Computed values

the aqueous cleavage of the Si-N bond of Si(OH)3-N(CH3)2 (a cluster model of SiCN) by OH⁻, 3 further explicit waters, etchant at 1 mol/L, associative path; B3LYP-D4/C-PCM (remark: this method missed its lab check; ωB97M-V's Si-N barriers are far below those from measured etch rates); Gibbs free energy increase at 25 °C between the two points that define the ωB97M-V barrier: 68.7 kJ/mol
low-cristobalite SiO2(101) carrying 4.9 single silanol (≡Si–OH) sites per nm², etch step (*NH)(*O)2SiF + HF(g) → (*NH)(*O)SiF2 + *OH (HF breaking the Si-O back bond; NH in place of one of the site's O neighbours), 1.63 nm² supercell; RPBE//r2SCAN+rVV10 (remark: not checked against measurements); reactant adsorption energy (negative if bound): -0.37 eV; reaction energy ΔE_r (product relative to isolated reactants): 0.62 eV; reaction energy from separated reactants to product at the most favorable site found: -0.04 eV
Ta (tantalum metal) in Im-3m, No. 229, [100] tensile deformation with full transverse and shear relaxation; r2SCAN meta-GGA; d(Ta–Ta) (most elongated Ta–Ta bond, tensile strain ε = 20%): 3.963 Å
hydroxylated hexagonal La2O3(0001), with 10.0 OH per nm², reaction O-H* + AlCl3 → O-AlCl2* + HCl (first ligand exchange), 1.20 nm² cell; HSE06-D3(BJ)//r2SCAN+rVV10 (remark: not checked against measurements); adsorption energy before reaction (negative if bound): -3.82 eV; reaction energy from separated reactants to separated products: -2.61 eV; reaction energy to the adsorbed product state, referenced to the separated reactants, before desorption: -3.13 eV; energy required to desorb the gaseous product: 0.51 eV
amorphous TiO2 film surface with an areal OH density of 4.1/nm², reaction RuCp2 → Ru(C5H5)* + C5H5* (RuCp2 = bis(cyclopentadienyl)ruthenium), 1.46 nm² slab cell, gas phase at 10 Pa; transition-state theory on HSE06-D3(BJ)//r2SCAN+rVV10 (remark: r2SCAN+rVV10 missed its lab check on sticking probabilities; a higher saddle may lie on the way; one patch of a glass that a learned potential made; the saddle covers only part of the step; with estimated vibrations); log10 of the first-order rate constant for reaction of the adsorbed species, in s⁻¹, at 250 °C: -12.5
bare Si(100) p(2×2) surface with tilted dimers, F atom (bonded to Si of the surface) of reacted HF (split into F (on Si) and H (on Si)), 0.85 nm⁻² coverage; r2SCAN on r2SCAN+rVV10 geometries (remark: other products may be lower); net Bader charge of the fluorine atom in the ground state: -0.86 e; F Bader charge (core-hole state, incl. hole charge): -0.06 e; Bader electrons gained by the adsorbate upon core-hole creation (overestimates the charge transfer): 0.20
a free-standing (001) film of 6 cation layers cut from polar orthorhombic (Pca21) HfO2, polar axis c, with 2 × (F⁻ added on the positive face and O replaced by F on the negative face) per 26 Å² cell, faces named by its polarization as cut; one-shot HSE06 on r2SCAN+rVV10 orbitals and geometries (remark: not checked against measurements; the film left that phase as it relaxed, and what it became depends on the search); area-normalized excess energy ΔE/2A (average of both faces, relative to the crystal and free HF and H2O at 0 K): -0.257 J m⁻²; energy with respect to the bulk monoclinic (P21/c) phase and isolated HF and H2O molecules at 0 K: 1.8 meV per cation
low-density non-crystalline InGaZnO4 (mass density 4.75 g/cm³), O atom (bonded to 1 In and 3 Zn at 1.93 to 2.19 Å), defect-free quenched configuration #3; r2SCAN with semicore states (remark: such values missed their lab check; a learned potential made the glass); ¹⁷O NMR quadrupolar coupling parameter C_Q: -2.68 MHz